Simulation summary

With r2SCAN, we obtain for Hf4AlC2S in P-6m2 a Drude plasma frequency of 3.2 eV, an rms Fermi velocity of 0.57 ×10⁶ m/s, a spin-summed density of states at the Fermi energy of 0.18 per eV per atom, a λ of 0.17, a transport electron-phonon coupling constant of 0.19 and a phonon energy at which the cumulative transport electron-phonon coupling reaches half its total of 20 meV. With r2SCAN, we obtain for Ta5As4 in I4/m a Drude plasma frequency of 2.6 eV, an rms Fermi velocity of 0.40 ×10⁶ m/s, a spin-summed density of states at the Fermi energy of 0.30 per eV per atom, a λ of 0.31, a transport electron-phonon coupling constant of 0.30 and a phonon energy at which the cumulative transport electron-phonon coupling reaches half its total of 16 meV. With PBEsol + SOC, we obtain for CoSbTe in Pmn21 an ω_p (E ∥ a) of 2.7 eV, a plasma energy ħω_p in the b direction of 1.9 eV and a plasma frequency ω_p along c of 2.3 eV. With r2SCAN, we obtain for LaRh in Cmcm a Drude plasma frequency of 3.0 eV, an rms Fermi velocity of 0.51 ×10⁶ m/s, a logarithmic moment ω_ln of the Eliashberg function of 8.5 meV, an Allen–Dynes root-mean-square phonon frequency ω_2 of 10 meV, a λ⟨(ħω)²⟩ of 23 meV² and an energy below which phonons contribute 50% of the EPC constant λ of 9.2 meV. Calculations on Zr2CN in P4/mmm with r2SCAN yield a Drude plasma frequency of 6.2 eV, an rms Fermi velocity of 0.89 ×10⁶ m/s, a spin-summed density of states at the Fermi energy of 0.23 per eV per atom, a λ of 0.49, a transport electron-phonon coupling constant of 0.60 and a phonon energy at which the cumulative transport electron-phonon coupling reaches half its total of 32 meV. Calculations on Y3As2S in Immm with r2SCAN yield an ω_p (E ∥ a) of 4.2 eV, a plasma energy ħω_p in the b direction of 4.4 eV and a plasma frequency ω_p along c of 4.3 eV. With r2SCAN, we obtain for ScRu3C in Pm-3m a Drude plasma frequency of 4.4 eV, an rms Fermi velocity of 0.48 ×10⁶ m/s, a spin-summed density of states at the Fermi energy of 0.43 per eV per atom, a λ of 0.22, a transport electron-phonon coupling constant of 0.25 and a phonon energy at which the cumulative transport electron-phonon coupling reaches half its total of 19 meV. Calculations on Ca2Pt2Cd in Immm with r2SCAN yield an ω_p (E ∥ a) of 5.7 eV, a plasma energy ħω_p in the b direction of 5.2 eV and a plasma frequency ω_p along c of 4.2 eV.